Calculated properties

1. monoclinic In4Ga4As7Sb in #6, Mg incorporated on the In sublattice (site 4 of 4), 1/8 substitution: HSE06 theoretical HOMO-LUMO gap 0.000 eV
2. tetragonal Cd3SnSe4 in #121, Li incorporated on the Sn sublattice, 1/4 substitution: RS-DDH theoretical HOMO-LUMO gap 0.000 eV
3. cubic Y2O3 in #206, Pd incorporated on the Y sublattice (site 1 of 2), 1/16 substitution: HSE06 theoretical HOMO-LUMO gap 2.536 eV, cell spin magnetic moment 1 Bohr magnetons, largest single-site spin moment (m_max) 0.586 Bohr magnetons
4. YSc2In3Te6 in C2/m, Sb substituting for Te (site 1 of 2), 1 in 18: LDA theoretical HOMO-LUMO gap 0.000 eV
5. KAgF4 in I4/mcm, neutral Ag vacancy, 24-atom cell: HSE06 theoretical HOMO-LUMO gap 1.357 eV, cell spin magnetic moment 3 Bohr magnetons, largest single-site spin moment (m_max) 0.604 Bohr magnetons
6. rhombohedral CaSb in #160, P incorporated on the Sb sublattice (site 2 of 2), 1/16 substitution: HSE06 theoretical HOMO-LUMO gap 0.102 eV
7. MgCoF5 in C2/c, neutral F vacancy (site 3 of 3), 28-atom cell: r²SCAN0 (remark: not the ground state) theoretical HOMO-LUMO gap 1.486 eV, cell spin magnetic moment 15 Bohr magnetons, largest single-site spin moment (m_max) 3.362 Bohr magnetons
8. monoclinic TeSe5 in #5, neutral interstitial Te, simulation box of 36 atoms: PBEsol theoretical HOMO-LUMO gap 0.152 eV
9. AgC2N3 in Pnma, As substituting for C (site 2 of 2), 1 in 16: HSE06 theoretical HOMO-LUMO gap 1.505 eV, cell spin magnetic moment 1 Bohr magnetons, largest single-site spin moment (m_max) 0.521 Bohr magnetons
10. tetragonal Ga2Al4P3Sb3 in #115, neutral P antisite on the Al site (site 1 of 2), simulation box of 24 atoms: PBEsol0 theoretical HOMO-LUMO gap 0.000 eV
11. monoclinic SrCaAuN in #11, Ba incorporated on the Ca sublattice, 1/8 substitution: HSE06 theoretical HOMO-LUMO gap 0.000 eV
12. triclinic Ge6S3SeTe2 in #1, As incorporated on the Te sublattice (site 1 of 2), 1/4 substitution: HSE06 theoretical HOMO-LUMO gap 0.000 eV
13. orthorhombic Si2GeSn in #25, B incorporated on the Si sublattice (next to 2 Ge and 2 Si), doped with 6.25% boron and biaxially strained by +1.5% in the (001) plane (tetragonal {001}): LDA theoretical HOMO-LUMO gap 0.000 eV
14. rhombohedral In3Ga4AlN8 in #160, Hg incorporated on the In sublattice (site 2 of 3), 1/9 substitution: r²SCAN+rVV10 theoretical HOMO-LUMO gap 0.000 eV
15. trigonal In5GaP2As4 in #156, neutral Ga antisite on the In site (site 2 of 5), simulation box of 36 atoms: r2SCAN theoretical HOMO-LUMO gap 0.107 eV
16. orthorhombic NbVO5 in #62, Cd incorporated on the vanadium sublattice, 1/4 substitution: r²SCAN0 theoretical HOMO-LUMO gap 2.650 eV, cell spin magnetic moment 3 Bohr magnetons, largest single-site spin moment (m_max) 1.149 Bohr magnetons